MoNb5 (P4/mmm, no. 123) was studied in r2SCAN, where its lattice constant a equals 3.260 Å and its lattice constant c equals 9.896 Å.
Within BLYP+D3, the (11-20) surface of RbTlS (P3m1) (4.3 Å film) is found to have a valence band maximum below the vacuum level of 3.05 eV.
Within AM05, a neutral vacant Se site (next to 1 Ti and 2 Zr) in a sheet of Ti2ZrSe6 (relative to the pure elements, supercell of 27 atoms) (remark: doubtful: it includes the strain energy of another functional's geometry) is found to have a defect formation energy of 2.31 eV.
Within HSE06, a P-on-C substitution (next to 5 Al) in Zr2Al4C5 (R-3m, no. 166) (P doping level: 20%) is found to have a D(E) averaged from about 0.4 eV below to about 0.4 eV above EF of 0.103 states/eV per atom.
An O-on-N substitution (site 2 of 3) in Al5GaN5P (R3, no. 146) (1 out of 10) was studied in GW (G₀W₀@HSE06) (remark: doubtful), where its calculated largest energy gap near the Fermi level equals 1.742 eV.
Within OFR2, a neutral vacant Sc site in FeSc2SrO6 (R-3, no. 148) (cell size N_atoms = 30) is found to have a D(E) averaged from about 0.4 eV below to about 0.4 eV above EF of 0.110 states/eV per atom, a spin polarisation in the vicinity of the Fermi level of -55.79 %, a net spin magnetisation per cell of 9 μB and a maximum atom-resolved spin moment of 2.259 μB.
CrAsS4 (C2/m, no. 12) was studied in rVV10, where its mean atomic volume equals 21.3 Å^3/atom.
Within PBEsol, Ga2NiCa (110) (Cmcm, no. 63) (7.4 Å thick) (remark: doubtful) is found to have a D(E) averaged from about 0.2 eV below to about 0.2 eV above EF of 0.459 states/eV per atom.
InRh2Y3 (110) (P4/mmm, no. 123) (4.8 Å thick) was studied in PBEsol, where its E_vac − EF equals 3.37 eV.
InMnTi2 (110) (P4/mmm, no. 123) (4.3 Å thick) was studied in HSE06, where its E_vac − EF equals 4.45 eV.
Pr2NBi (100) (P4/nmm, no. 129) (4.6 Å thick) was studied in r2SCAN, where its EA equals 2.71 eV.
An Al-on-Ta substitution in ferroelectric lithium tantalate (1 out of 8) was studied in r2SCAN (remark: doubtful: two programs disagree under PBEsol), where its substitution energy equals 5.50 eV.
Within r²SCAN+rVV10, B substituting for C in Sc2RuAgC (P4/mmm) (1 in 6) is found to have a D(E) averaged from about 0.4 eV below to about 0.4 eV above EF of 0.522 states/eV per atom.
A neutral vacant Ta site (next to 7 Pt, 1 Rh and 4 Ta) in Pt5RhTa6 (Immm, no. 71) (cell size N_atoms = 36) was studied in r²SCAN+SOC, where its D(E) averaged from about 0.4 eV below to about 0.4 eV above EF equals 0.613 states/eV per atom.
Within PBEsol, a film, in (10-10) orientation, of CrLiRb2I6 (ca. 14 Å thick, in the ordered crystal's own setting) is found to have an EA of 3.99 eV.
CuRu6Ta5 (Immm, no. 71) was studied in PBEsol, where its D(E) averaged from about 0.4 eV below to about 0.4 eV above EF equals 0.732 states/eV per atom, its Voigt–Reuss–Hill shear modulus equals 77.78 GPa, its VRH-averaged elastic modulus E equals 212.8 GPa, its isotropic Poisson ratio (VRH) equals 0.368, its longitudinal sound velocity vl (polycrystalline) equals 5.064 km/s and its isotropic aggregate VS equals 2.312 km/s.
HgNa2Se2 (I4/mmm, no. 139) was studied in evGW0@r²SCAN, where its calculated largest energy gap near the Fermi level equals 2.786 eV and its calculated energy of the lowest unoccupied state relative to the highest occupied state equals 2.786 eV.
A neutral Sb vacancy (site 2 of 3) in Sn2BiSb3Te8 (Cm) (42-atom cell, from the pure elements) was studied in rVV10 (remark: doubtful), where its defect formation energy equals 1.34 eV.
Within vdW-DF2, a neutral vacant Zr site in SnZnAgZr (Pmmm, no. 47) (relative to the pure elements, supercell of 32 atoms) (remark: doubtful: it includes the strain energy of another functional's geometry) is found to have a defect formation energy of 1.00 eV.
ordered RhPSe0.5S0.5 (P21, no. 4) was studied in PBEsol, where its optical absorption threshold at 10 per micron equals 1.752 eV, its reflectance R at λ = 589 nm equals 51.70 %, its index of refraction n for 589 nm light equals 5.471, its imaginary part of the refractive index at 589 nm equals 1.853, its index of refraction n for 193 nm light equals 1.357 and its imaginary part of the refractive index at 193 nm equals 2.100.
The (010) surface of Ca2AlGeAs (P21/m) (4.2 Å film) was studied in HSE06, where its surface energy σ equals 0.86 J/m2.
Within PBEsol, Bi3In2Sb (P-6m2, no. 187) (remark: doubtful: the cell and its end members may not have kept one structure) is found to have an excess enthalpy over a mechanical mixture of P6/mmm InBi2 and P6/mmm InSb2 of 3.077 meV/atom.
Within HSE06, La2Sb4O8BrCl (I4/mmm) is found to have a mean atomic volume of 16.9 Å^3/atom.
Cd6S5Te (100) (C2, no. 5) (12.6 Å thick) was studied in PBEsol, where its valence band maximum below the vacuum level equals 5.70 eV.
GaIn2P2As (010) (Cm, no. 8) (4.1 Å thick) was studied in r2SCAN, where its valence band maximum below the vacuum level equals 5.55 eV.
Within LDA, a neutral Sr vacancy in Sr2Zn7In (P-4m2) (30-atom cell) is found to have a D(E) averaged from about 0.4 eV below to about 0.4 eV above EF of 0.477 states/eV per atom.
Within HSE06, Ga4Ni3Sr3 (R3m, no. 160) (remark: doubtful: it includes the strain energy of another functional's geometry) is found to have a formation energy per atom of -0.44 eV atom⁻¹.
A neutral O interstitial in InAl5N4P2 (Cm) (36-atom cell) was studied in optB88-vdW, where its D(E) averaged from about 0.4 eV below to about 0.4 eV above EF equals 0.083 states/eV per atom.
An Ag-on-In substitution in In2ZnPt9 (P4/mmm, no. 123) (1 out of 4) was studied in MS1, where its D(E) averaged from about 0.4 eV below to about 0.4 eV above EF equals 0.762 states/eV per atom.
SnGe2Te3 (P21/m) was studied in MACE-MPA-0 (machine-learned potential), where its mean atomic volume equals 32.2 Å^3/atom.
Within r2SCAN, Mo4Nb3 (R3m, no. 160) is found to have a D(E) averaged from about 0.4 eV below to about 0.4 eV above EF of 0.546 states/eV per atom.
Within r2SCAN, the (11-20) surface of CsTiO6I (P312) (5.2 Å film) is found to have a valence band maximum below the vacuum level of 7.08 eV.